When a selenium dopant on an oxygen site in sapphire (Al2O3) (charge state +4, off-site Se (interstitial–vacancy-like), free-carrier scattering neglected, defect concentration 1×10²⁰ cm⁻³) is calculated with PBEsol (partly with r2SCAN force constants) + T-matrix and Boltzmann transport (remark: the same calculation in r2SCAN missed its lab check on dopants that give free carriers; the defect's scattering is probably a little low), the mean phonon-defect scattering rate (2 THz) is 4.5 ns⁻¹, the mean phonon-defect scattering rate (3 THz) is 65 ns⁻¹, the mean phonon-defect scattering rate (4 THz) is 240 ns⁻¹, the mean phonon-defect scattering rate (6 THz) is 380 ns⁻¹, the mean phonon-defect scattering rate (8 THz) is 350 ns⁻¹ and the mean phonon-defect scattering rate (12 THz) is 300 ns⁻¹.

We ran HSE06 (partly with r2SCAN force constants) + T-matrix and Boltzmann transport on a ruthenium dopant on a carbon site in 4H-SiC (4H structure, k site of the C sublattice, charge state 0, n_def = 1e20 cm⁻³) (remark: the same calculation in r2SCAN missed its lab check; from a small supercell, whose images affect the defect strongly; rough, as it relaxed to another structure than r2SCAN's; that move may be an artifact of one k-point) and found that its mean phonon-defect scattering rate (2 THz) is 1.6 ns⁻¹, its mean phonon-defect scattering rate (3 THz) is 48 ns⁻¹, its mean phonon-defect scattering rate (4 THz) is 170 ns⁻¹, its mean phonon-defect scattering rate (6 THz) is 140 ns⁻¹, its mean phonon-defect scattering rate (8 THz) is 150 ns⁻¹ and its mean phonon-defect scattering rate (12 THz) is 180 ns⁻¹.

When Pb on In's site in zinc-blende InAs [F-43m] (charge +1, no free-carrier scattering, 1e20 defects/cm³) is calculated with PBEsol (partly with r2SCAN force constants) + T-matrix and Boltzmann transport (remark: the same calculation in r2SCAN missed its lab check on dopants that give free carriers; the defect's scattering is probably a little low; the host's gap nearly or wholly closes in this functional), the mean phonon-defect scattering rate (0.5 THz) is 0.058 ns⁻¹, the mean phonon-defect scattering rate (1 THz) is 2.9 ns⁻¹, the mean phonon-defect scattering rate (1.5 THz) is 29 ns⁻¹ and the mean phonon-defect scattering rate (2 THz) is 14 ns⁻¹.

When As on Zn's site in zinc-blende ZnSe [F-43m] (charge +1, no free-carrier scattering, 1e20 defects/cm³) is calculated with r2SCAN + T-matrix and Boltzmann transport (remark: this method missed its lab check on dopants that give free carriers; the defect's scattering is probably a little low), the mean phonon-defect scattering rate (0.5 THz) is 0.44 ns⁻¹, the mean phonon-defect scattering rate (1 THz) is 16 ns⁻¹, the mean phonon-defect scattering rate (1.5 THz) is 120 ns⁻¹, the mean phonon-defect scattering rate (2 THz) is 52 ns⁻¹ and the mean phonon-defect scattering rate (3 THz) is 24 ns⁻¹.

When a lanthanum dopant on a gallium site in GaInZnO4 [R3m] (ordered structure, neutral charge state, defect concentration 1×10²⁰ cm⁻³) is calculated with PBEsol (partly with r2SCAN force constants) + T-matrix and Boltzmann transport (remark: the same calculation in r2SCAN missed its lab check; the real, disordered material conducts heat much less well), the mean phonon-defect scattering rate (1 THz) is 0.66 ns⁻¹ and the mean phonon-defect scattering rate (1.5 THz) is 9.9 ns⁻¹.

We ran r2SCAN + T-matrix and Boltzmann transport on interstitial Fe in wurtzite ZnO [P63mc] (charge +2, 4 unpaired electrons, no free-carrier scattering, 1e20 defects/cm³) (remark: this method missed its lab check on dopants that give free carriers; the defect's scattering is probably a little low; leaves out scattering by the defect's spin or reorientation; the longest shear waves are probably too slow) and found that its mean phonon-defect scattering rate (0.5 THz) is 0.061 ns⁻¹ and its mean phonon-defect scattering rate (1 THz) is 1.3 ns⁻¹.

We ran r2SCAN + T-matrix and Boltzmann transport on tellurium on a lattice site in diamond-cubic Ge (charge q = 0, n_def = 1×10²⁰ cm⁻³) (remark: this method missed its lab check; sensitive to a small gap between the defect's levels) and found that its mean phonon-defect scattering rate (0.5 THz) is 0.075 ns⁻¹, its mean phonon-defect scattering rate (1 THz) is 1.3 ns⁻¹, its mean phonon-defect scattering rate (1.5 THz) is 13 ns⁻¹, its mean phonon-defect scattering rate (2 THz) is 76 ns⁻¹, its mean phonon-defect scattering rate (3 THz) is 37 ns⁻¹ and its mean phonon-defect scattering rate (4 THz) is 26 ns⁻¹.

When interstitial F in zinc-blende AlAs [F-43m] (charge -1, no free-carrier scattering, 1e20 defects/cm³) is calculated with PBEsol (partly with r2SCAN force constants) + T-matrix and Boltzmann transport (remark: the same calculation in r2SCAN missed its lab check on dopants that give free carriers; the defect's scattering is probably a little low), the mean phonon-defect scattering rate (0.5 THz) is 0.027 ns⁻¹, the mean phonon-defect scattering rate (1 THz) is 0.52 ns⁻¹, the mean phonon-defect scattering rate (1.5 THz) is 6.5 ns⁻¹, the mean phonon-defect scattering rate (2 THz) is 32 ns⁻¹, the mean phonon-defect scattering rate (3 THz) is 64 ns⁻¹ and the mean phonon-defect scattering rate (4 THz) is 54 ns⁻¹.

When a gold dopant on an aluminum site in wurtzite AlN (charge state 0, 2 unpaired spins, defect concentration 1e20 cm⁻³) is calculated with r2SCAN + T-matrix and Boltzmann transport (remark: this method missed its lab check; leaves out scattering by the defect's spin or reorientation; rough, as its electronic state depends on the k-points), the mean phonon-defect scattering rate (2 THz) is 340 ns⁻¹, the mean phonon-defect scattering rate (3 THz) is 150 ns⁻¹, the mean phonon-defect scattering rate (4 THz) is 51 ns⁻¹, the mean phonon-defect scattering rate (6 THz) is 110 ns⁻¹, the mean phonon-defect scattering rate (8 THz) is 110 ns⁻¹ and the mean phonon-defect scattering rate (12 THz) is 140 ns⁻¹.

When a lanthanum dopant on an aluminum site in B3 AlP (charge q = 0, n_def = 1×10²⁰ cm⁻³) is calculated with r2SCAN + T-matrix and Boltzmann transport (remark: this method missed its lab check), the mean phonon-defect scattering rate (1 THz) is 14 ns⁻¹, the mean phonon-defect scattering rate (1.5 THz) is 160 ns⁻¹, the mean phonon-defect scattering rate (2 THz) is 38 ns⁻¹, the mean phonon-defect scattering rate (3 THz) is 73 ns⁻¹, the mean phonon-defect scattering rate (4 THz) is 100 ns⁻¹ and the mean phonon-defect scattering rate (6 THz) is 89 ns⁻¹.

We ran PBEsol (partly with r2SCAN force constants) + T-matrix and Boltzmann transport on a silicon dopant on an oxygen site in beta-Ga2O3 [C2/m] (O site with CN = 3 (two neighbors are tetrahedral Ga), charge 0, Si off-center after relaxation, defect density 1E20/cm3) (remark: the same calculation in r2SCAN missed its lab check; the longest shear waves are probably too slow) and found that its mean phonon-defect scattering rate (1 THz) is 0.69 ns⁻¹.

When Zr on Ga's site in zinc-blende GaAs [F-43m] (neutral, 1 unpaired electron, 1e20 defects/cm³) is calculated with r2SCAN + T-matrix and Boltzmann transport (remark: this method missed its lab check; leaves out scattering by the defect's spin or reorientation), the mean phonon-defect scattering rate (0.5 THz) is 90 ns⁻¹, the mean phonon-defect scattering rate (1 THz) is 57 ns⁻¹, the mean phonon-defect scattering rate (1.5 THz) is 81 ns⁻¹, the mean phonon-defect scattering rate (2 THz) is 100 ns⁻¹, the mean phonon-defect scattering rate (3 THz) is 53 ns⁻¹ and the mean phonon-defect scattering rate (4 THz) is 5.2 ns⁻¹.